Computed values

crystal; space group; theory; result
V5C4N; R-3m; PET-OMat-S (machine-learned potential); "second-order elastic constant C44 181.4 GPa; Poisson's ratio (Voigt–Reuss–Hill average) 0.230; polycrystalline longitudinal sound velocity 9.486 km s⁻¹; polycrystalline transverse sound velocity 5.620 km s⁻¹; θ_D from the mean sound velocity 892.1 K"
hexagonal ZrCoSi; P63mc; PET-OMat-S (machine-learned potential); "second-order elastic constant C44 81.07 GPa; Poisson's ratio (Voigt–Reuss–Hill average) 0.315; polycrystalline longitudinal sound velocity 6.066 km s⁻¹; polycrystalline transverse sound velocity 3.156 km s⁻¹; θ_D from the mean sound velocity 424.2 K"
rhombohedral CaInBr3; R3m; PET-OMAD-S (machine-learned potential); "second-order elastic constant C44 11.87 GPa; Poisson's ratio (Voigt–Reuss–Hill average) 0.308; polycrystalline longitudinal sound velocity 2.752 km s⁻¹; polycrystalline transverse sound velocity 1.448 km s⁻¹; θ_D from the mean sound velocity 145.7 K"
hexagonal Nb4Cu3; P6/mmm; PET-MAD-S 1.6 (machine-learned potential); "second-order elastic constant C44 56.34 GPa; Poisson's ratio (Voigt–Reuss–Hill average) 0.326; polycrystalline longitudinal sound velocity 5.454 km s⁻¹; polycrystalline transverse sound velocity 2.772 km s⁻¹; θ_D from the mean sound velocity 372.5 K"
tetragonal NaCa2GaO4; I-42m; PBEsol; second-order elastic constant C44 30.41 GPa
tetragonal AuCu8; I4/mmm; GFN1-xTB (tight binding); "second-order elastic constant C44 23.44 GPa; Poisson's ratio (Voigt–Reuss–Hill average) 0.384; polycrystalline longitudinal sound velocity 3.446 km s⁻¹; polycrystalline transverse sound velocity 1.496 km s⁻¹; θ_D from the mean sound velocity 206.4 K"
rhombohedral thallium antimony ditelluride (TlSbTe2); R3m; PET-OMat-S (machine-learned potential); "second-order elastic constant C44 12.37 GPa; Poisson's ratio (Voigt–Reuss–Hill average) 0.302; polycrystalline longitudinal sound velocity 2.316 km s⁻¹; polycrystalline transverse sound velocity 1.233 km s⁻¹; θ_D from the mean sound velocity 125.0 K"
tetragonal Ni3Mo2Al; P4/mmm; MACE-MPA-0 (machine-learned potential); "second-order elastic constant C44 131.1 GPa; Poisson's ratio (Voigt–Reuss–Hill average) 0.329; polycrystalline longitudinal sound velocity 6.171 km s⁻¹; polycrystalline transverse sound velocity 3.116 km s⁻¹; θ_D from the mean sound velocity 445.9 K"